First-principles data

orthorhombic In1 Mn2 Rh3 (Cmmm) was studied in r²SCAN, where its V_zz(Mn) equals 0.73 ×10²¹ V/m², its η of the EFG at Mn equals 0.77, its abs(C_Q) for Mn equals 5.80 MHz, its Mn NQR frequency ν_NQR (highest line) equals 1.59 MHz, its V_zz(In) equals 3.10 ×10²¹ V/m² and its η of the EFG at In equals 0.65.
monoclinic Cs1 I6 K2 Rb3 (C2/m) was studied in r2SCAN+rVV10, where its ⟨V_Bader⟩(Cs) equals 40.3 Å^3, its ⟨V_Bader⟩(Rb) equals 30.9 Å^3, its ⟨V_Bader⟩(K) equals 24.1 Å^3 and its ⟨V_Bader⟩(I) equals 64.4 Å^3.
Within r²SCAN, tetragonal ordered Ta0.5Nb0.5Ir3 (P4/mmm) is found to have a mean atomic volume of 14.8 A^3/atom.
La4Rh3Cu (Pmm2) was studied in r²SCAN, where its average Bader charge of La equals 1.27 e, its average Bader charge of Rh equals -1.40 e and its average Bader charge of Cu equals -0.91 e.
L21 Mn2VSi was studied in r²SCAN, where its N_3d(E_F) of Mn in states/(eV·Mn atom) equals 0.80, its N_3d(E_F) of V in states/(eV·V atom) equals 0.034 and its N_3p(E_F) of Si in states/(eV·Si atom) equals 0.019.
Within r2SCAN+rVV10, monoclinic Cu1 Rh1 Te4 (P2/m) is found to have a ⟨V_Bader⟩(Cu) of 14.3 Å^3, a ⟨V_Bader⟩(Rh) of 17.6 Å^3 and a ⟨V_Bader⟩(Te) of 29.3 Å^3.
Within r²SCAN, tetragonal Ca1 Ga1 N1 Y2 (P4/mmm) is found to have a (ρλ)_max (worst transport axis) of 238 ×10⁻¹⁶ Ω m².
trigonal Ag1 Ce1 Cl6 Rb1 (P-31c) was studied in r2SCAN+rVV10, where its in-plane (ab) hole effective mass equals 23 m_0.
Within r2SCAN+rVV10, Y4MgTe5 (I4/m) is found to have an unscreened plasma frequency of 3.52 eV, an rms electron group velocity at E_F of 5.14 ×10⁵ m/s, a figure of merit ρ_0λ of 22.4 ×10⁻¹⁶ Ω m², a smallest principal plasma frequency of 2.95 eV, an ω_p,max of 4.43 eV and a ρλ product along the best axis of 15.4 ×10⁻¹⁶ Ω m².
monoclinic O9 Pr2 W2 (P2_1/c) was studied in HSE (remark: 4f levels left out), where its calculated VBM–CBM gap equals 4.79 eV.
Within r2SCAN+rVV10, monoclinic Bi2 Sc1 Te6 Tl3 (C2/m) is found to have an electron density-of-states effective mass of 1.0 m_0, an effective conduction band density of states (300 K) of 2.7e+19 cm^-3, a gap to the next-higher conduction band of 0.07 eV, an effective mass of holes of 0.56 m_0, a m*_DOS,h of 0.91 m_0 and a N_V (300 K) of 2.2e+19 cm^-3.
Li3PaI2Cl6 (C2/m) was studied in r2SCAN+rVV10, where its calculated VBM–CBM gap equals 1.07 eV.